crystal; space group; theory; remark; energy of mixing ΔE_mix (reference states: CsRbAs3 and CsKAs3, both in space group Fmmm) [meV/atom]
Cs2KRbAs6; Fmm2; r2SCAN+D4; doubtful: the cell and its end members may not have kept one structure; 1.944